DFT results

Within r2SCAN meta-GGA, WF4 (P-1, triclinic) is found to have a formation enthalpy of -2.6 eV/atom.

Within r2SCAN+rVV10, BaRuGe (P4/nmm) is found to have a formation enthalpy of -0.5 eV/atom.

Within r2SCAN meta-GGA, CoGaB (Cmcm, orthorhombic) is found to have a formation enthalpy of 0.0 eV/atom.

Within r2SCAN+rVV10, Ac2CoSi (R3m, rhombohedral) is found to have a formation enthalpy of -0.3 eV/atom.

Ni4Ga3Ge4 (R-3m, rhombohedral) was studied in DFT-LDA, where its formation enthalpy equals -0.3 eV/atom.

Within r2SCAN meta-GGA, AcNiC2 (P4/nmm, tetragonal) is found to have a formation enthalpy of 0.0 eV/atom.

Within r2SCAN meta-GGA, GdYGaHf3N3 (C2/m, monoclinic) is found to have a formation enthalpy of -1.5 eV/atom.

Within r2SCAN meta-GGA, Ni5Ir2Zn (P4/mmm, tetragonal) is found to have a formation enthalpy of 0.0 eV/atom.

CoPd (P-3m1, trigonal) was studied in r2SCAN meta-GGA, where its formation enthalpy equals 0.0 eV/atom.

Within r2SCAN meta-GGA, Sr7Ag24AuF48 (Cmm2, orthorhombic) is found to have a formation enthalpy of -2.0 eV/atom.

AcSBr (R-3m, rhombohedral) was studied in r2SCAN+rVV10, where its formation enthalpy equals -2.4 eV/atom.

Within r2SCAN meta-GGA, AlMo4N6 (P-31m, trigonal) is found to have a formation enthalpy of -0.7 eV/atom.

Within r2SCAN+rVV10, MgZn2BeTe4 (I-4, tetragonal) is found to have a formation enthalpy of -0.6 eV/atom.

SnSbSe2I (P321) was studied in r2SCAN+rVV10, where its formation enthalpy equals -0.4 eV/atom.

Co2PtN (Cmcm, orthorhombic) was studied in r2SCAN meta-GGA, where its formation enthalpy equals 0.1 eV/atom.

TiRu2OsAl2 (P-3m1, trigonal) was studied in r2SCAN meta-GGA, where its formation enthalpy equals -0.7 eV/atom.

Cs2BiS2 (Pc, monoclinic) was studied in r2SCAN+rVV10, where its formation enthalpy equals -1.0 eV/atom.

Cr3Ir2Au2 (P2/m, monoclinic) was studied in r2SCAN meta-GGA, where its formation enthalpy equals -0.1 eV/atom.

Within r2SCAN+U, NiMo2O7 (P2_1, monoclinic) is found to have a formation enthalpy of -1.8 eV/atom.

Within r2SCAN+rVV10, α-Ga2O3 (R-3c, rhombohedral) is found to have a formation enthalpy of -2.1 eV/atom. As measured, Ga2O3 (C2/m) has a formation enthalpy of -255.8 kcal/mol (298 K, combustion).

Within DFT (PBEsol), Zn3As2O6 (Pbam, orthorhombic) is found to have a formation enthalpy of -1.4 eV/atom.

Al2HfO5 (Cmcm, orthorhombic) was studied in HSEsol, where its formation enthalpy equals -3.3 eV/atom.

Within r2SCAN meta-GGA, TlLu7Ge4O20 (P1, triclinic) is found to have a formation enthalpy of -2.9 eV/atom.

Within r2SCAN meta-GGA, Lu2CuAl (P4/mmm, tetragonal) is found to have a formation enthalpy of -0.3 eV/atom.

Cs4AgI3 (P4/mmm, tetragonal) was studied in r2SCAN+rVV10, where its formation enthalpy equals -1.3 eV/atom.

Within r2SCAN+rVV10, Ba4Sr2C9 (C2/m, monoclinic) is found to have a formation enthalpy of -0.2 eV/atom.

Within r2SCAN+U, Mn3Ge2O(PO4)6 (R-3, rhombohedral) is found to have a formation enthalpy of -2.2 eV/atom.

RbInO2 (R-3m, rhombohedral) was studied in r2SCAN meta-GGA, where its formation enthalpy equals -1.7 eV/atom.

Er4Os7Ge6 (Im-3m, cubic) was studied in r2SCAN meta-GGA, where its formation enthalpy equals -0.5 eV/atom.

Within r2SCAN+rVV10, IrN4F2 (I4_1/a, tetragonal) is found to have a formation enthalpy of -0.6 eV/atom.

Within r2SCAN meta-GGA, Na2SO4 (Fddd, orthorhombic) is found to have a formation enthalpy of -2.0 eV/atom. In the lab, Na2SO4 (II) shows a formation enthalpy of -330.9 kcal/mol (298 K).

Within r2SCAN meta-GGA, Ni8Cu3ZnGa2Ge5 (P1, triclinic) is found to have a formation enthalpy of -0.2 eV/atom.